DFT results

1. NiAl (110) deposited on AlN (11$\bar{2}$0): r2SCAN+rVV10 with HSE06 band edges n-type barrier height 2.97 eV
2. interface between a-Sc$_{0.6}$Y$_{0.4}$O$_{1.5}$ and 4H-SiC: r2SCAN with hybrid band edges (remark: a learned potential made the glass; this method failed a lab check: barrier for electrons) electron barrier height 0.366 eV